- thermal (non-plasma) ALD of TaN on N-terminated ε-phase TaN(10$\bar{1}$1) using Ta(CH$_3$)$_3$Cl$_2$ and then NH$_3$, doses: 10 Pa for 2 s then 100 Pa for 10 s, with 5 s purges: a mean-field microkinetic model on r²SCAN+rVV10//rev-vdW-DF2 (worse than guessing on published processes) (remark: this model missed its lab check; the model lacks some of a nitride's states, so a lack of growth may be false; growth from the precursor alone may be false; the model has no sink for the precursor's carbon, so any that stays limits growth; no growth of TaN, with solid C favoured; that may be false, as this functional puts deposition too far uphill) net N atom uptake per ALD cycle at 100 °C 0.018 atoms/nm², net Ta atom uptake per ALD cycle at 100 °C 0.00 atoms/nm², net N atom uptake per ALD cycle at 200 °C 0.00 atoms/nm², net Ta atom uptake per ALD cycle at 200 °C 0.00 atoms/nm², net N atom uptake per ALD cycle at 300 °C 0.12 atoms/nm², net Ta atom uptake per ALD cycle at 300 °C 0.071 atoms/nm²